Task: estimate the HSE result for rhombohedral TaCu3Se3S in R3m, #160.
Answer: theoretical band gap 2.53 eV